Calculated properties

Q: What does DD-PBE0 on HSE06 geometries give for a S–B defect pair (S_C–B_C) in 4H-CSi (4H polytype, charge 0, spin 1/2, on the hexagonal site of C and the quasi-cubic site of C, about C1 symmetry, nucleus: Si with 4 C at 1.88 to 1.90 Å, 2.73 Å from the atom with the most spin) (remark: probably depends on the cell's size; the isotropic part lacks core polarization)?
A: The Si-29 contact hyperfine constant is 4.75 MHz and the anisotropic ²⁹Si hyperfine constant b (A∥ = a + 2b) is -2.29 MHz.